DFT results

| formula | space group | method | result |
|---|---|---|---|
| LaIrCu4 | Cmmm | r²SCAN | ε″ (interband, 3 eV) 12; ε″ (interband, 5 eV) 6.1 |
| La2IrAg | P2_1/m | r²SCAN | ε″ (interband, 3 eV) 13; ε″ (interband, 5 eV) 7.5 |
| La3Ru2Si4 | C2/m | r²SCAN | ε″ (interband, 3 eV) 13; ε″ (interband, 5 eV) 9.1 |
| Y3WB7 | Cmcm | r²SCAN | ε″ (interband, 0.5 eV) 55; ε″ (interband, 0.75 eV) 24; ε″ (interband, 1 eV) 22; ε″ (interband, 1.25 eV) 20; ε″ (interband, 1.5 eV) 16; ε″ (interband, 2 eV) 13 |
| AlGe | P-1 | r²SCAN | ε″ (interband, 0.5 eV) 6.2; ε″ (interband, 0.75 eV) 12; ε″ (interband, 1 eV) 15; ε″ (interband, 1.25 eV) 15; ε″ (interband, 1.5 eV) 21; ε″ (interband, 2 eV) 30 |
| Pd5AuAl | P4/mmm | r²SCAN | ε″ (interband, 0.5 eV) 24; ε″ (interband, 0.75 eV) 28; ε″ (interband, 1 eV) 31; ε″ (interband, 1.25 eV) 27; ε″ (interband, 1.5 eV) 22; ε″ (interband, 2 eV) 16 |
| TmPdAl | Pnma | r²SCAN | ε″ (interband, 0.5 eV) 48; ε″ (interband, 0.75 eV) 37; ε″ (interband, 1 eV) 36; ε″ (interband, 1.25 eV) 36; ε″ (interband, 1.5 eV) 29; ε″ (interband, 2 eV) 18 |
| BaAu4Ge12 | Im-3 | r²SCAN | ε″ (interband, 0.5 eV) 58; ε″ (interband, 0.75 eV) 50; ε″ (interband, 1 eV) 50; ε″ (interband, 1.25 eV) 32; ε″ (interband, 1.5 eV) 36; ε″ (interband, 2 eV) 35 |
| BaMg3Pd | Pm-3m | r²SCAN | ε″ (interband, 3 eV) 10; ε″ (interband, 5 eV) 2.7 |
| Mg2Au5Ga | I4/mmm | r²SCAN | ε″ (interband, 0.5 eV) 76; ε″ (interband, 0.75 eV) 60; ε″ (interband, 1 eV) 55; ε″ (interband, 1.25 eV) 40; ε″ (interband, 1.5 eV) 22; ε″ (interband, 2 eV) 11 |
| Zr5BiAs2 | I4/mcm | r²SCAN | ε″ (interband, 0.5 eV) 66; ε″ (interband, 0.75 eV) 48; ε″ (interband, 1 eV) 41; ε″ (interband, 1.25 eV) 30; ε″ (interband, 1.5 eV) 24; ε″ (interband, 2 eV) 16 |
| Sc2Pd2Si3 | Cmcm | r²SCAN | ε″ (interband, 3 eV) 13; ε″ (interband, 5 eV) 9.2 |
| La2CoCuZn | P2_1/m | r²SCAN | ε″ (interband, 0.5 eV) 102; ε″ (interband, 0.75 eV) 58; ε″ (interband, 1 eV) 43; ε″ (interband, 1.25 eV) 35; ε″ (interband, 1.5 eV) 29; ε″ (interband, 2 eV) 23 |
| Y4As3S | I4/mmm | r²SCAN | ε″ (interband, 0.5 eV) 6.0; ε″ (interband, 0.75 eV) 1.6; ε″ (interband, 1 eV) 0.67; ε″ (interband, 1.25 eV) 0.42; ε″ (interband, 1.5 eV) 1.1; ε″ (interband, 2 eV) 4.9 |
| Nb4CuGaC2 | P-6m2 | r²SCAN | ε″ (interband, 0.5 eV) 37; ε″ (interband, 0.75 eV) 42; ε″ (interband, 1 eV) 67; ε″ (interband, 1.25 eV) 40; ε″ (interband, 1.5 eV) 27; ε″ (interband, 2 eV) 15 |
| SmSbTe | P4/nmm | r2SCAN+rVV10 | ε″ (interband, 3 eV) 12; ε″ (interband, 5 eV) 14 |
| RbPtPb | C2/m | r²SCAN | ε″ (interband, 3 eV) 7.7; ε″ (interband, 5 eV) 5.1 |
| Pt2MnAl | P4/mmm | r²SCAN | ε″ (interband, 0.5 eV) 20; ε″ (interband, 0.75 eV) 42; ε″ (interband, 1 eV) 49; ε″ (interband, 1.25 eV) 46; ε″ (interband, 1.5 eV) 36; ε″ (interband, 2 eV) 22 |
| LaZn2In2 | I4/mmm | r²SCAN | ε″ (interband, 3 eV) 16; ε″ (interband, 5 eV) 5.8 |
| Sr3YB24 | Pmmm | r²SCAN | ε″ (interband, 0.5 eV) 9.0; ε″ (interband, 0.75 eV) 6.8; ε″ (interband, 1 eV) 5.4; ε″ (interband, 1.25 eV) 2.0; ε″ (interband, 1.5 eV) 0.97; ε″ (interband, 2 eV) 0.79 |
| AuIrTe4 | P2/m | r2SCAN+rVV10 | ε″ (interband, 0.5 eV) 4.4; ε″ (interband, 0.75 eV) 12; ε″ (interband, 1 eV) 21; ε″ (interband, 1.25 eV) 26; ε″ (interband, 1.5 eV) 25; ε″ (interband, 2 eV) 24 |
| Y2FeCo3 | P6_3/mmc | r²SCAN | ε″ (interband, 3 eV) 15; ε″ (interband, 5 eV) 7.0 |
| TiTaAlC | P-6m2 | r²SCAN | ε″ (interband, 3 eV) 16; ε″ (interband, 5 eV) 14 |
| La2MgPd4Sb3 | P-4m2 | r²SCAN | ε″ (interband, 0.5 eV) 62; ε″ (interband, 0.75 eV) 32; ε″ (interband, 1 eV) 24; ε″ (interband, 1.25 eV) 15; ε″ (interband, 1.5 eV) 15; ε″ (interband, 2 eV) 13 |
| KTlAsSe3 | Pmmn | r2SCAN+rVV10 | ε″ (interband, 3 eV) 3.2; ε″ (interband, 5 eV) 7.2 |
| MnRh4Ga3 | Pmmm | r²SCAN | ε″ (interband, 3 eV) 14; ε″ (interband, 5 eV) 7.0 |
| Ti5RhIr6 | Immm | r²SCAN | ε″ (interband, 3 eV) 30; ε″ (interband, 5 eV) 13 |
| CuPtTe4 | P2/m | r2SCAN+rVV10 | ε″ (interband, 0.5 eV) 48; ε″ (interband, 0.75 eV) 35; ε″ (interband, 1 eV) 30; ε″ (interband, 1.25 eV) 25; ε″ (interband, 1.5 eV) 21; ε″ (interband, 2 eV) 18 |
| Ti4W2Ge5 | Ibam | r²SCAN | ε″ (interband, 0.5 eV) 68; ε″ (interband, 0.75 eV) 51; ε″ (interband, 1 eV) 41; ε″ (interband, 1.25 eV) 31; ε″ (interband, 1.5 eV) 25; ε″ (interband, 2 eV) 20 |
| Ba3Zn4Ge4 | Immm | r²SCAN | ε″ (interband, 0.5 eV) 20; ε″ (interband, 0.75 eV) 15; ε″ (interband, 1 eV) 15; ε″ (interband, 1.25 eV) 13; ε″ (interband, 1.5 eV) 17; ε″ (interband, 2 eV) 20 |
| CuSeS | Pmn21 | r²SCAN | ε″ (interband, 0.5 eV) 15; ε″ (interband, 0.75 eV) 17; ε″ (interband, 1 eV) 10; ε″ (interband, 1.25 eV) 5.9; ε″ (interband, 1.5 eV) 4.2; ε″ (interband, 2 eV) 2.5 |
| SrMg22Ga6 | Fm-3m | r²SCAN | ε″ (interband, 3 eV) 8.1; ε″ (interband, 5 eV) 2.1 |